First-principles data

With GGA-PBEsol, we obtain for a tin substitutional on aluminum ($\mathrm{Sn_{Al}}$) in Al$_{2}$Ru (P4/mmm) (1 out of 16) a density of states within about 0.4 eV of the Fermi level of 0.380 states/eV per atom. Calculations on a hafnium substitutional on scandium ($\mathrm{Hf_{Sc}}$) in Ir$_{7}$Sc$_{4}$Si$_{6}$ (Im$\bar{3}$m) (1 out of 8) with GGA-PBEsol yield a density of states within about 0.4 eV of the Fermi level of 0.423 states/eV per atom. Calculations on a bismuth substitutional on silicon ($\mathrm{Bi_{Si}}$) in fluorite-type CoSi$_{2}$ (Fm$\bar{3}$m) (1 out of 16) with GGA-PBE yield a density of states within about 0.4 eV of the Fermi level of 0.352 states/eV per atom. Calculations on a phosphorus substitutional on sulfur ($\mathrm{P_{S}}$) (next to 3 Zr) in VZrS$_{4}$ (P$\bar{6}$m2) (+1% biaxial strain in the (0001) plane, 1/16 doping) with PBE+D3(BJ) yield a density of states within about 0.4 eV of the Fermi level of 0.478 states/eV per atom, a spin polarisation near the Fermi level of -16.22 %, a net spin moment of the cell of 3.64 μB and a largest spin moment on one atom of 0.769 μB. With GGA-PBE, we obtain for Zr$_{2}$Hf$_{2}$C$_{3}$ (R3m) a density of states within about 0.4 eV of the Fermi level of 0.369 states/eV per atom. Calculations on a neutral rhenium-site vacancy ($\mathrm{V_{Re}}$) in Re$_{3}$As$_{2}$S$_{3}$ (P$\bar{6}$2m) (24-atom supercell) with GGA-PBEsol yield a density of states within about 0.4 eV of the Fermi level of 0.564 states/eV per atom. Calculations on Ga substituting for Al in A15 Mo3Al (Pm-3n) (1 in 8) with RPBE yield a density of states within about 0.4 eV of the Fermi level of 0.452 states/eV per atom. Calculations on B substituting for C (next to 6 Ti) in WTi3C4 (R-3m) (6.25% B) with GGA-PBE yield a density of states within about 0.4 eV of the Fermi level of 0.285 states/eV per atom. With GGA-PBE, we obtain for ZrTiGe2Si2 (P2) a density of states within about 0.4 eV of the Fermi level of 0.375 states/eV per atom. With GGA-PBE, we obtain for an antimony substitutional on tin ($\mathrm{Sb_{Sn}}$) in Ti$_{6}$BSn$_{2}$ (P$\bar{6}$2m) (1 out of 6) a density of states within about 0.4 eV of the Fermi level of 0.773 states/eV per atom. Calculations on Sn$_{3}$Au$_{3}$CuAg (Pm) with GGA-PBEsol yield a density of states within about 0.4 eV of the Fermi level of 0.420 states/eV per atom. Calculations on an arsenic substitutional on silicon ($\mathrm{As_{Si}}$) (next to 1 Si) in Ba$_{5}$Si$_{3}$ (P4/ncc) (1 out of 12) with vdW-DF-C09 yield a density of states within about 0.4 eV of the Fermi level of 0.562 states/eV per atom. With SCAN, we obtain for a neutral aluminum-site vacancy ($\mathrm{V_{Al}}$) (site 4 of 4) in Al$_{4}$N$_{3}$P (P3m1) (32-atom supercell) a density of states within about 0.4 eV of the Fermi level of 0.124 states/eV per atom. Calculations on ordered Si$_{2.5}$Ge$_{0.5}$C$_{2}$ (Cm) with PBEsol+D3(BJ) yield a density of states within about 0.4 eV of the Fermi level of 0.100 states/eV per atom. With BLYP, we obtain for Ti3C2F (P-4m2) a density of states within about 0.4 eV of the Fermi level of 0.744 states/eV per atom. With GGA-PBEsol, we obtain for Fe substituting for W in a sheet of VWS2Se2 (16.7% Fe) (remark: doubtful) a density of states within about 0.4 eV of the Fermi level of 0.398 states/eV per atom. Calculations on Ge substituting for Sb in rhombohedral Sb (R-3m) (1 in 32) with DFT-LDA (remark: doubtful) yield a density of states within about 0.4 eV of the Fermi level of 0.182 states/eV per atom. With GGA-PBEsol, we obtain for ordered Hf$_{0.4}$Zr$_{0.2}$Ti$_{0.4}$N (C2/m) a density of states within about 0.4 eV of the Fermi level of 0.376 states/eV per atom. With r²SCAN, we obtain for Co$_{21}$Fe$_{2}$B$_{6}$ (Fm$\bar{3}$m) a density of states within about 0.4 eV of the Fermi level of 0.945 states/eV per atom, a spin polarisation near the Fermi level of -62.88 % and a largest spin moment on one atom of 3.141 μB. Calculations on VNbTa$_{2}$N$_{4}$ (Cm) with r²SCAN yield a density of states within about 0.4 eV of the Fermi level of 0.089 states/eV per atom. Calculations on a neutral rhenium-on-ruthenium antisite defect ($\mathrm{Re_{Ru}}$) in RuRe (R$\bar{3}$m) (32-atom supercell) with GGA-PBEsol yield a density of states within about 0.4 eV of the Fermi level of 0.931 states/eV per atom. Calculations on TiNbB2 (Amm2) with r²SCAN (remark: doubtful: the average over energy may be far from the value at the Fermi level itself, and can even change the other way) yield a density of states within about 0.4 eV of the Fermi level of 0.378 states/eV per atom. Calculations on FeCo8Se4S4 (I4/mmm) with GGA-PBE yield a density of states within about 0.4 eV of the Fermi level of 0.524 states/eV per atom. Calculations on Ta2NbGe6 (C222) with r²SCAN yield a density of states within about 0.4 eV of the Fermi level of 0.316 states/eV per atom.